* AgSn4 (Ccce): r2SCAN density of states within about 0.4 eV of the Fermi level 0.440 states/eV per atom, highest zone-centre vibration of the computed cell 135.6 cm⁻¹